DFT results

compound; space group; case; theory; remark; result
zinc-blende BP; F-43m; (110) surface, 11.2 Å film; PBEsol; -; electron affinity 5.42 eV
Ga2Al2P3As; Pm; neutral Al_Ga center (site 4 of 4), 32-atom supercell, referenced to the pure elements; PBE+D3; doubtful: it includes the strain energy of another functional's geometry; formation enthalpy -0.34 eV
sodium zinc selenide (Na6ZnSe4); P6_3mc; -; PET-OMat-S (machine-learned potential); -; formation enthalpy -1.02 eV/atom
NiCu4 intermetallic; C2/m; (001) facet, slab thickness = 5.4 Å; PBE; -; "mean nearest-neighbor separation 2.472 Å; vertical distance between the film's topmost and bottommost nuclei 4.120 Å; shortest interatomic contact 2.458 Å"